Simulation summary

PdNi2InSb (P3m1); HSE12; volume per atom: 16.2 Å³ per atom
CaMg2S3 (P-3m1); OFR2; hole eff. mass (directional harmonic avg.): 0.546 mₑ
Cd4SSe2Te (#160); rev-vdW-DF2; wavenumber of the lowest-lying optical phonon at the Brillouin zone centre (negative if imaginary): 13.16 1/cm
Al2CoY (#63), ε_[100] = +1.5%, uniaxial; DFT-r2SCAN; longest Al bond length in the first coordination shell: 2.780 Å; mean lateral strain ε_lat: -0.529 %
Rh6LiSi4 (#187); DFT-PBEsol; wavenumber of the lowest-lying optical phonon at the Brillouin zone centre (negative if imaginary): 118.5 1/cm; phonon-limited in-plane resistivity ρab at 300 K: 41.52 μΩ cm; c-axis ρe-ph at 300 K: 21.47 μΩ cm; electron-phonon coupling constant λ: 0.276; average distance an electron travels between collisions at 300 K: 8.845 nm
TaTiCSi (#25); DFT-r2SCAN; density of states within about 0.2 eV of the Fermi energy: 0.484 states/eV per atom
Cd4HgSeTe4 (#160); MN15; theoretical Eg^dir: 1.588 eV
In2Ga3As4Sb (I-4m2); B3PW91; theoretical Eg^dir: 0.634 eV